First-principles data

compound, symmetry, case, method, result
Mg₃SnSeTe₃, R3m, -, r²SCAN0+SOC, theoretical Eg (direct) 2.231 eV
PbZn₃S₄, R3m, lattice fixed to that of PbZn₃Se₄, DFT-HSE06, theoretical energy gap 1.44 eV